Calculated properties

Calculations on Co on Zr's site in monoclinic ZrO2 (space group P21/c) (charge 0, spin 5/2, about C1 symmetry, nucleus: O with 1 Co at 2.14 Å and 2 Zr at 2.26 to 2.29 Å, 2.14 Å from the atom with the most spin) with DD-PBE0 on HSE06 geometries yield a Fermi contact hyperfine coupling a_iso of ¹⁷O of -17.4 MHz, an anisotropic part b of the ¹⁷O hyperfine interaction (A∥ = a_iso + 2b) of -23.8 MHz, an oxygen-17 quadrupole coupling constant (QCC) of -14.1 MHz and a net unpaired spin inside the atomic Voronoi polyhedron of 0.918 electrons.
With HSE06, we obtain for a defect pair of a carbon substitutional on aluminum and a magnesium substitutional on aluminum in corundum (aluminum(III) oxide) (charge +2, spin 1, about C1 symmetry, nucleus: O with 4 Al at 1.88 to 2.05 Å, 4.47 Å from the atom with the most spin) a Fermi contact hyperfine coupling a_iso of ¹⁷O of -14.3 MHz, an anisotropic part b of the ¹⁷O hyperfine interaction (A∥ = a_iso + 2b) of -15.9 MHz, an oxygen-17 quadrupole coupling constant (QCC) of -1.37 MHz, an asymmetry parameter η of 0.85, a net unpaired spin inside the atomic Voronoi polyhedron of 0.184 electrons and an integrated s spin density inside the atomic PAW sphere of 0.005 electrons.
Calculations on a defect pair of a silicon substitutional on hafnium and a tin substitutional on hafnium in baddeleyite-type hafnium(IV) oxide (charge -1, spin 1/2, about C1 symmetry, nucleus: O with 2 Hf at 2.01 to 2.11 Å and 1 Sn at 2.07 Å, 2.07 Å from the atom with the most spin) with HSE06 (remark: this charge is never the stable one) yield a Fermi contact hyperfine coupling a_iso of ¹⁷O of -54.4 MHz, an anisotropic part b of the ¹⁷O hyperfine interaction (A∥ = a_iso + 2b) of -9.88 MHz, an oxygen-17 quadrupole coupling constant (QCC) of -2.13 MHz, an asymmetry parameter η of 0.50, a net unpaired spin inside the atomic Voronoi polyhedron of 0.062 electrons and an integrated s spin density inside the atomic PAW sphere of 0.006 electrons.